First-principles data

Crystal  Space group  Method  Remark  Total magnetic moment per atom [μB/atom]
Sn2PdBa5  Fmmm  DFT (r2SCAN)  -  0.0
Mo2BC  Cmcm  DFT (PBE)  -  0.0
VCoLiO4  Imma  r2SCAN+U  -  0.0
Tc3CrYSr3O12  P1  r2SCAN+U  -  0.0
Ti3FeCo2  P-3m1  DFT (r2SCAN)  -  0.3
InPbCsSe3  Cmcm  DFT (PBE)  -  0.0
WMnB  P-62m  DFT (r2SCAN)  -  0.1
InHgNa2  F-43m  DFT (r2SCAN)  -  0.0
alpha-Ti  P63/mmc  DFT (PBE)  -  0.0
Y2TaReN6  Pmn21  DFT (r2SCAN)  -  0.0
La2SbAs  R-3m  r2SCAN+rVV10  -  0.0
BeNdRbO3  P63/mmc  DFT (r2SCAN)  4f moments left out  0.0
Co2BiSrO6  P1  DFT (r2SCAN)  -  0.5
InAuHf  P63/mmc  DFT (r2SCAN)  -  0.0
AlTiMoO6  Cmmm  DFT (r2SCAN)  -  0.0
D024 HfPd3  P63/mmc  DFT (PBE)  -  0.0